Task: estimate the PBEsol+DMFT at 600 K with a fixed double counting result for hexagonal Co3MnNb2 (P63/mmc).
Answer: magnetic ions' share of the states at the poorer edge of the gap by DMFT, taken as 0 if there is no gap or a wide band sets it 0.00 %